First-principles data

1. Mg₈Ag₂Sn in Imm2, #44: r2SCAN intraband plasma frequency 4.84 eV, Fermi-surface rms average of vF 7.66 ×10⁵ m/s, resistivity–mean free path product (ρλ) 17.3 ×10⁻¹⁶ Ω m², minimum plasma frequency 4.32 eV, highest plasma frequency ωp in any direction 5.26 eV, product of resistivity and electron mean free path along the most favourable axis 15.0 ×10⁻¹⁶ Ω m²
2. Ba₂Ag₁₅Sn₂ in R-3m, #166: r2SCAN intraband plasma frequency 3.63 eV, Fermi-surface rms average of vF 5.10 ×10⁵ m/s, resistivity–mean free path product (ρλ) 20.6 ×10⁻¹⁶ Ω m², minimum plasma frequency 3.34 eV, highest plasma frequency ωp in any direction 4.14 eV, product of resistivity and electron mean free path along the most favourable axis 16.5 ×10⁻¹⁶ Ω m²